{"compound": "GaN, layered hexagonal structure, planar layers (constrained)", "system": "ε_xx = ε_yy = 0% referred to the wurtzite phase's (0001) plane", "method": "r²SCAN+rVV10", "average Bader charge of Ga [e]": 1.71, "average Bader charge of N [e]": -1.71}
{"compound": "gas-phase dissociation SnH(NMe2)2 → SnH(NMe2) + NMe2", "method": "ωB97M-V//ωB97X-D3(BJ)", "remark": "not checked against measurements", "BDE at 0 K [eV]": 0.97}
{"compound": "monoclinic indium gallium zinc oxide (InGaZnO4)", "space_group": "P2/m, no. 10", "system": "W_Ga defect, ordered cation arrangement, net magnetization 0 μB (q = +3), 1 μB (q = +2)", "method": "r²SCAN + one-dimensional multiphonon theory with HSE06 coupling", "remark": "from an extrapolated curve; other routes probably dominate; such values missed their lab check badly, and real capture can be far faster", "electron capture cross section by direct multiphonon emission at 300 K for the defect in charge state +3 [cm²]": 4.5e-17}
{"compound": "(0001)-oriented α-quartz (SiO2) with 9.7 × 10¹⁴ geminal surface hydroxyls per cm²", "system": "etch step (*O)2SiF2 + CF4(g) → (*O)SiF3 + *OCF3 (CF4 breaking the Si-O back bond), A_cell = 1.44 nm²", "method": "HSE06-D3(BJ)//r²SCAN+rVV10 with a ωB97M-V cluster correction", "remark": "r2SCAN+rVV10 missed its lab check on barriers; a lower path may exist", "activation energy from the adsorbed state [eV]": 4.55, "TS energy relative to isolated reactants [eV]": 4.42, "reverse activation barrier [eV]": 2.42, "overall barrier height (largest energy of any state relative to any preceding state) [eV]": 4.55}
{"compound": "gallium monoarsenide (GaAs)", "system": "Cr_i defect", "method": "HSE06", "remark": "a lower state may be missing; a further charge may be stable; this method missed its lab check", "highest thermodynamically stable charge state [e]": 1, "lowest stable defect charge state [e]": 0.00}
{"compound": "the aqueous cleavage of the Si-N bond of Si(NHSiH3)3-NH2 (a cluster model of silicon nitride) by F⁻", "system": "3 further explicit waters, etchant at 1 mol/L, associative path", "method": "ωB97M-V/SMD//B3LYP-D4", "remark": "this method missed its lab check; ωB97M-V's Si-N barriers are far below those from measured etch rates", "maximum Gibbs energy rise from the reactants or any minimum to a later transition state at 25 °C [kJ/mol]": 59.9, "log10 of the Eyring rate constant per bond (s⁻¹) at 25 °C and 1 M etchant": 2.3, "log_10 of the per-bond second-order Eyring rate constant (M⁻¹ s⁻¹) at 25 °C in the dilute limit": 2.3}
{"compound": "W(110) (clean surface)", "system": "O atom (in C5MoO5; bonded to C, and to W of the surface; one of 2 alike) of reacted Mo(CO)6 (split into C5MoO5 (on W) and CO (on W)), adsorbate coverage of 0.88 per nm²", "method": "RPBE ΔSCF on r²SCAN+rVV10 geometries", "remark": "its lab check passed, but had no case like this; other products may be lower", "O 1s binding energy (referenced to the Fermi level, calibrated to one measured line) [eV]": 530.66}
{"compound": "a-Al2O3 (7.2 OH/nm²)", "system": "reaction O-H* + AlMe2(OiPr) → O-AlMe(OiPr)* + CH4 (AlMe2(OiPr) = isopropoxodimethylaluminium) at a full inhibitor layer of bis(dimethylamino)dimethylsilane (bound by SiMe2(NMe2)2 + H* → SiC4H12N* + C2H7N; 1.8 per nm²), less one molecule per cell,, supercell area 1.11 nm², p_gas = 10 Pa", "method": "transition-state theory on ωB97M-V//r²SCAN+rVV10", "remark": "not checked against measurements; one patch of a glass that a learned potential made; the slab has a lower form; with estimated vibrations", "log10(net TOF / s⁻¹) at 150 °C, without competing reactions": 4.4, "log10(net TOF / s⁻¹) at 250 °C, without competing reactions": 4.3, "log10(net TOF / s⁻¹) at 350 °C, without competing reactions": 4.3}
{"compound": "Ti-doped monoclinic ZrO2 (P21/c) with 6.25% of cation sites substituted", "system": "fully relaxed Zr30Ti2O64 supercell, one special quasi-random structure", "method": "r²SCAN+rVV10", "average clamped static dielectric constant": 21.1, "lowest principal low-frequency permittivity at constant strain, electronic plus ionic": 16.7, "middle eigenvalue of the static dielectric tensor at fixed strain": 22.2, "ε_max^S (static, largest principal value)": 24.3}
{"compound": "Nb(110) with 3.3 Br/nm² on the terrace", "system": "etch step *NbBr3 + *Br → NbBr4(g) (the Nb is an adatom, and takes Br from the terrace), 1.23 nm² slab cell", "method": "rev-vdW-DF2//r²SCAN+rVV10", "remark": "not checked against measurements", "energy change to the adsorbed product in its lowest-energy binding mode found [eV]": 0.09}
{"compound": "gaseous Ge(SiH3)", "system": "name: (silyl)germanium", "method": "B2GP-PLYP-D3(BJ)//ωB97X-D3(BJ)", "remark": "not checked against measurements", "vertical IE [eV]": 7.60, "adiabatic IP [eV]": 7.48, "electron affinity (vertical) [eV]": 1.45, "adiabatic electron affinity EA_ad [eV]": 1.57, "first VDE of the corresponding monoanion [eV]": 1.66}
{"compound": "gas-phase dissociative electron attachment e⁻ + CuCp(OH2) → Cu(OH2)⁻ (as loosely held pieces) + Cp", "method": "PBE0-D3(BJ)//ωB97X-D3(BJ)", "remark": "not checked against measurements", "E_th (thermochemical, 0 K) [eV]": 1.46}